Computed values

As measured, unstrained CdGa2Te4 (defect chalcopyrite, I-4) has a = 6.093, c = 11.81 Å (298 K) and a density of 5.77 g/cm³.
Q: What does GGA-PBE give for defect chalcopyrite cadmium gallium telluride (uniaxial strain ∥ [001]: -1.5%)?
A: The a is 6.286 Å, the c lattice constant is 11.81 Å, the ρ is 5.423 g/cm³, the mean nearest-neighbour (NN) spacing is 2.698 Å, the minimum distance from Cd to its nearest neighbors is 2.868 Å and the longest Cd bond length in the first coordination shell is 2.868 Å.

Q: What does r²SCAN+rVV10 give for CdZnS2 in P-3m1?
A: The electron effective mass is 0.25 m_0.

Q: What does SevenNet-l3i5 (machine-learned potential) give for Cr2CN in P4/mmm (remark: not the ground state; without LO-TO splitting)?
A: The ω_max(Γ) is 510 cm-1.

Q: What does GGA-PBEsol give for half-Heusler GeHfPt (remark: doubtful)?
A: The direction-averaged optical dielectric constant is 17.00 and the long-wavelength index of refraction (isotropic average) is 4.123.

Task: estimate the GGA-PBE result for CuZn in Pm-3m (at the lattice parameters of AgZn).
Answer: density of states N(E) averaged over approximately E_F ± 0.2 eV 0.287 states/eV per atom and average Fermi velocity 13.10 10⁵ m/s

Task: estimate the PBE+U result for SrNi2B2O6 in I4/mcm.
Answer: ΔH_f -2.33 eV/atom

Task: estimate the GGA-PBEsol result for Au2Zr in I4/mmm.
Answer: mean atomic volume 18.2 A^3/atom

Task: estimate the GGA-PBEsol result for Zn4S3Te in Cm.
Answer: a 14.51 Å, unit-cell edge length b 3.915 Å, c lattice constant 6.754 Å, ρ 4.747 g/cm³, mean nearest-neighbour (NN) spacing 2.360 Å and cell angle beta (conventional cell) 117.7 deg

Task: estimate the GW (G0W0@PBE) result for Ga3AlP3As in R3m (-4.5% biaxial strain in the (11-20) plane).
Answer: computed E_g 1.05 eV

Task: estimate the optB88-vdW result for quaternary Heusler CoFeGeMn.
Answer: density of states N(E) averaged over approximately E_F ± 0.2 eV 0.630 states/eV per atom, average Fermi velocity 1.576 10⁵ m/s, spin polarisation near the Fermi level 89.91 % and largest atomic spin magnetic moment 2.677 μB

Task: estimate the GGA-PBEsol result for Hf2LiO6Sb in I-42m (at 2 GPa).
Answer: a 5.535 Å, c lattice constant 8.131 Å, ρ 7.754 g/cm³, mean nearest-neighbour (NN) spacing 2.123 Å, minimum distance from Li to its nearest neighbors 2.555 Å and longest Li bond length in the first coordination shell 2.768 Å

Q: What does GGA-PBE give for Ti3NiSi4 in Pm?
A: The density of states N(E) averaged over approximately E_F ± 0.2 eV is 0.479 states/eV per atom.